DFT results

monoclinic Hf2CoGa (P2_1/m) was studied in r2SCAN meta-GGA, where its mean Bader charge (Hf) equals 1.43 e, its mean Bader charge (Co) equals -1.58 e and its mean Bader charge (Ga) equals -1.27 e.